DFT results

Crystal	System	Method	Remark	Result
HfO2(-111) (monoclinic, hydroxylated, 2.3 terminal OH nm⁻² + 2.3 bridging OH nm⁻²)	C atom (in C4FeO4; bonded to O and Fe; one of 4 alike) of the adsorbed product of the step Fe(CO)5 → Fe(CO)4* + CO, coverage 0.76 per nm²	r²SCAN ΔSCF on r²SCAN+rVV10 geometries	its lab check passed, but had no case like this; the product may have lower forms; less sure, as electrons probably drifted into a level that the hole pulls down	core-level C 1s binding energy (from the vacuum level of the adsorbate-free surface, calibrated to one measured line) 292.18 eV
α-cristobalite SiO2(101) with 4.9 single silanols per nm²	C atom (in C6H13O3V; bonded to 3 H and C; C-C 1.49 Å; one of 2 alike) of the adsorbed product of the step O-VO(OiPr)2* + H → O-VO(OiPr)(OCMe2)* + H2 (earlier: VO(OiPr)3 binds at O-H and loses OiPr as iPrOH), coverage 0.61 per nm²	PBEsol ΔSCF on r²SCAN+rVV10 geometries	its lab check passed, but had no case like this; the product may have lower forms; less sure, as electrons probably drifted into a level that the hole pulls down	core-level C 1s binding energy (from the vacuum level of the adsorbate-free surface, calibrated to one measured line) 290.67 eV
hydroxylated α-Al2O3(0001), with 15.3 bridging OH per nm²	C atom (in C8H17Cu2N2; bonded to 2 N and C) of the adsorbed product of the step O-H* + [Cu(iPr-amd)]2 → O-Cu2(iPr-amd)* + HiPr-amd (iPr-amd = N,N'-diisopropylacetamidinato), coverage 0.73 per nm²	PBEsol ΔSCF on r²SCAN+rVV10 geometries	its lab check passed, but had no case like this; the product may have lower forms; less sure, as electrons probably drifted into a level that the hole pulls down	core-level C 1s binding energy (from the vacuum level of the adsorbate-free surface, calibrated to one measured line) 290.62 eV
Ru(0001), with a quarter layer of O in hcp hollows (2×2)	C atom (bonded to H, 2 C and Mo, and to Ru of the surface) of intact adsorbed Mo(C6H6)2, coverage 0.99 per nm²	r²SCAN ΔSCF on r²SCAN+rVV10 geometries	its lab check passed, but had no case like this; partly dissociated, with a bond stretched by over 18%; at best metastable, as a reacted form is lower; a bond of the surface opens	core-level C 1s binding energy (from the Fermi level, calibrated to one measured line) 284.48 eV
GaN(10-10) with one OH on each surface Ga atom and one H on each surface N atom	C atom (in C8H25HfN4; bonded to 3 H and N; one of 8 alike) of reacted Hf(NMe2)4 (split into C6H18HfN3 (on O) and C2H7N (with H from the slab, with no bond to the surface)), coverage 1.01 per nm²	HSE06 ΔSCF on r²SCAN+rVV10 geometries	its lab check passed, but had no case like this; other products may be lower	core-level C 1s binding energy (from the vacuum level of the adsorbate-free surface, calibrated to one measured line) 289.98 eV
pristine copper (100) substrate	C atom (bonded to 3 H and Si; one of 2 alike) of intact adsorbed SiMe2(NMe2)2, coverage 0.99 per nm²	PBEsol ΔSCF on r²SCAN+rVV10 geometries	its lab check passed, but had no case like this; the hole is probably overscreened in this small cell	core-level C 1s binding energy (from the Fermi level, calibrated to one measured line) 284.78 eV
β-Si3N4 (0001) surface without adsorbates	C atom (bonded to H and 2 C, and to N of the surface) of intact adsorbed Ru(EtCp)2, coverage 0.67 per nm²	PBEsol ΔSCF on r²SCAN+rVV10 geometries	its lab check passed, but had no case like this; the surface is metastable, as it has a lower form; partly dissociated, with a bond stretched by over 18%	core-level C 1s binding energy (from the vacuum level of the adsorbate-free surface, calibrated to one measured line) 291.32 eV